Task: estimate the RPA@r²SCAN result for NiInSn (F-43m, No. 216).
Answer: ΔE_mix vs. Fm-3m NiSn2 and Fm-3m NiIn2 -48.88 meV/atom